First-principles data

compound; symmetry; system; functional; RMS displacement of Mg along one axis at 298 K (r2SCAN) [angstrom]
Ca3 Cu12 Mg1 O16; #202; element: Mg; r²SCAN, harmonic; 0.096